Simulation summary

formula, symmetry, theory, result
TiTaV₄, "F4̄3m, #216", DFT (r2SCAN), Ti 3d partial density of states at the Fermi level per eV per Ti atom 1.86; Ta 5d partial density of states at the Fermi level per eV per Ta atom 0.96; V 3d partial density of states at the Fermi level per eV per V atom 1.58
AgSn₂Bi, "P4/mmm, #123", r2SCAN+rVV10, Ag 4d partial density of states at the Fermi level per eV per Ag atom 0.064; Sn 5s partial density of states at the Fermi level per eV per Sn atom 0.087; Sn 5p partial density of states at the Fermi level per eV per Sn atom 0.49; Bi 6s partial density of states at the Fermi level per eV per Bi atom 0.024; Bi 6p partial density of states at the Fermi level per eV per Bi atom 0.71
cubic Laves phase PuNi2, Fd-3m, DFT (r2SCAN), Pu 6d partial density of states at the Fermi level per eV per Pu atom 0.20; Pu 5f partial density of states at the Fermi level per eV per Pu atom 0.56; Ni 3d partial density of states at the Fermi level per eV per Ni atom 0.32
YCoRuP₂, "I4̄m2, #119", DFT (r2SCAN), Y 4d partial density of states at the Fermi level per eV per Y atom 0.46; Co 3d partial density of states at the Fermi level per eV per Co atom 0.60; Ru 4d partial density of states at the Fermi level per eV per Ru atom 0.53; P 3p partial density of states at the Fermi level per eV per P atom 0.15
tetragonal Nb₃Si, -, DFT (r2SCAN), Nb 4d partial density of states at the Fermi level per eV per Nb atom 0.68; Si 3p partial density of states at the Fermi level per eV per Si atom 0.10
Ho₂RhGe₂, "C2/m, #12", DFT (r2SCAN), Ho 5d partial density of states at the Fermi level per eV per Ho atom 0.48; Rh 4d partial density of states at the Fermi level per eV per Rh atom 0.40; Ge 4s partial density of states at the Fermi level per eV per Ge atom 0.012; Ge 4p partial density of states at the Fermi level per eV per Ge atom 0.22
Sr₄Ca₃Mg, "P4/mmm, #123", DFT (r2SCAN), Sr 4d partial density of states at the Fermi level per eV per Sr atom 1.19; Ca 3d partial density of states at the Fermi level per eV per Ca atom 0.67
Ba2GaAl4Si3, P-4m2, DFT (r2SCAN), Ba 5d partial density of states at the Fermi level per eV per Ba atom 0.33; Ga 4s partial density of states at the Fermi level per eV per Ga atom 0.084; Ga 4p partial density of states at the Fermi level per eV per Ga atom 0.28; Al 3p partial density of states at the Fermi level per eV per Al atom 0.24; Si 3p partial density of states at the Fermi level per eV per Si atom 0.17
SrCoP, "P4/nmm, #129", r2SCAN+rVV10, Sr 4d partial density of states at the Fermi level per eV per Sr atom 0.36; Co 3d partial density of states at the Fermi level per eV per Co atom 0.52; P 3p partial density of states at the Fermi level per eV per P atom 0.23
Mg₂PtAg, "P4/mmm, #123", DFT (r2SCAN), Pt 5d partial density of states at the Fermi level per eV per Pt atom 0.36; Ag 4d partial density of states at the Fermi level per eV per Ag atom 0.031
TaW₂Mo, "Pmmm, #47", DFT (r2SCAN), Ta 5d partial density of states at the Fermi level per eV per Ta atom 0.22; W 5d partial density of states at the Fermi level per eV per W atom 0.29; Mo 4d partial density of states at the Fermi level per eV per Mo atom 0.37
Sc₂GaB₂, "Cmmm, #65", DFT (r2SCAN), Sc 3d partial density of states at the Fermi level per eV per Sc atom 0.45; Ga 4s partial density of states at the Fermi level per eV per Ga atom 0.008; Ga 4p partial density of states at the Fermi level per eV per Ga atom 0.17; B 2p partial density of states at the Fermi level per eV per B atom 0.13
Y3Ni3Ga8, C2/m, DFT (r2SCAN), Y 4d partial density of states at the Fermi level per eV per Y atom 0.51; Ni 3d partial density of states at the Fermi level per eV per Ni atom 0.44; Ga 4s partial density of states at the Fermi level per eV per Ga atom 0.032; Ga 4p partial density of states at the Fermi level per eV per Ga atom 0.22
LaVGe, "P4/nmm, #129", DFT (r2SCAN), La 5d partial density of states at the Fermi level per eV per La atom 0.70; La 4f partial density of states at the Fermi level per eV per La atom 0.057; V 3d partial density of states at the Fermi level per eV per V atom 0.86; Ge 4s partial density of states at the Fermi level per eV per Ge atom 0.008; Ge 4p partial density of states at the Fermi level per eV per Ge atom 0.19
Zn3Rh3O8, R-3m, DFT (r2SCAN), Zn 3d partial density of states at the Fermi level per eV per Zn atom 0.015; Rh 4d partial density of states at the Fermi level per eV per Rh atom 0.56; O 2p partial density of states at the Fermi level per eV per O atom 0.12
Y₃Mg₃RhCuAl, "P6̄, #174", DFT (r2SCAN), Y 4d partial density of states at the Fermi level per eV per Y atom 1.43; Rh 4d partial density of states at the Fermi level per eV per Rh atom 0.28; Cu 3d partial density of states at the Fermi level per eV per Cu atom 0.093; Al 3p partial density of states at the Fermi level per eV per Al atom 0.65
Pt₈Te, "I4/mmm, #139", DFT (r2SCAN), Pt 5d partial density of states at the Fermi level per eV per Pt atom 0.98; Te 5s partial density of states at the Fermi level per eV per Te atom 0.048; Te 5p partial density of states at the Fermi level per eV per Te atom 0.15
ThCu₄Au, "F4̄3m, #216", DFT (r2SCAN), Th 6d partial density of states at the Fermi level per eV per Th atom 0.72; Th 5f partial density of states at the Fermi level per eV per Th atom 0.35; Cu 3d partial density of states at the Fermi level per eV per Cu atom 0.13; Au 5d partial density of states at the Fermi level per eV per Au atom 0.049
MgHf₂Ir₃, "P4/mmm, #123", DFT (r2SCAN), Hf 5d partial density of states at the Fermi level per eV per Hf atom 0.37; Ir 5d partial density of states at the Fermi level per eV per Ir atom 0.32
Sc₆Mg₂CN, "Fm3̄m, #225", DFT (r2SCAN), Sc 3d partial density of states at the Fermi level per eV per Sc atom 0.74; C 2p partial density of states at the Fermi level per eV per C atom 0.037; N 2p partial density of states at the Fermi level per eV per N atom 0.019
ordered Ta₀.₇₅Nb₀.₂₅Mn₂, "P3m1, #156", DFT (r2SCAN), Ta 5d partial density of states at the Fermi level per eV per Ta atom 0.89; Nb 4d partial density of states at the Fermi level per eV per Nb atom 0.95; Mn 3d partial density of states at the Fermi level per eV per Mn atom 0.54
TaV₁₄W, "Cmmm, #65", DFT (r2SCAN), Ta 5d partial density of states at the Fermi level per eV per Ta atom 0.70; V 3d partial density of states at the Fermi level per eV per V atom 1.16; W 5d partial density of states at the Fermi level per eV per W atom 0.48
Zr₈Rh₃Cu, "P4/mmm, #123", DFT (r2SCAN), Zr 4d partial density of states at the Fermi level per eV per Zr atom 0.59; Rh 4d partial density of states at the Fermi level per eV per Rh atom 0.58; Cu 3d partial density of states at the Fermi level per eV per Cu atom 0.11
Ta₂CrRh, "P4/mmm, #123", DFT (r2SCAN), Ta 5d partial density of states at the Fermi level per eV per Ta atom 0.66; Cr 3d partial density of states at the Fermi level per eV per Cr atom 0.42; Rh 4d partial density of states at the Fermi level per eV per Rh atom 0.79